DFT results

When Ac2SeSBr2 (P-4m2, No. 115) (biaxially strained by +1.5% in the (001) plane) is calculated with PET-OMat-S (machine-learned potential), the strain energy per atom is 4.428 meV per atom and the mean in-plane normal stress in the tension-positive convention is 1.391 GPa. We ran r2SCAN meta-GGA on AlGa3P4 (R3m, No. 160) (under uniaxial strain of -0.8% in the [0001] direction) and found that its strain energy per atom is 0.813 meV per atom and its uniaxial normal stress (compression negative) is -1.385 GPa.